Computed values

bare Ru(0001) versus amorphous Si3N4 with 4.3 NH2 and 4.3 NH per nm², initial uptake of bis(ethylcyclopentadienyl)ruthenium after the inhibitor acetic acid (100 Pa; a layer with a one-molecule gap in each cell wherever it stays), precursor at 10 Pa
functional: transition-state theory on r2SCAN+rVV10 (no better than guessing on published processes)
remark: this method missed its lab check on sticking probabilities; first steps on ideal surfaces, not a film's selectivity; one patch of a glass that a learned potential made; the slab has a lower form; this approach missed its lab check on selectivity; uptake on Ru(0001) is rough; uptake on Si3N4 is rough
base-10 logarithm of the uptake rate on Ru(0001) relative to Si3N4 at 150 °C: 23.4
base-10 logarithm of the uptake rate on Ru(0001) relative to Si3N4 at 250 °C: 18.8
base-10 logarithm of the uptake rate on Ru(0001) relative to Si3N4 at 350 °C: 15.8